Calculated properties

TaNbN2Br2 (space group Pmm2) by r2SCAN+rVV10 -> theoretical band gap 0.00 eV
Sc2PtAu (space group No. 123) by r²SCAN -> V/N 18.5 Å^3/atom